amorphous form of InGaZnO₄, Ga atom (bonded to 5 O at 1.86 to 2.24 Å), no defects, quench #6; HSE06 on r2SCAN geometries (remark: such values missed their lab check; a learned potential made the glass); ⁷¹Ga QCC (C_Q) -22.7 MHz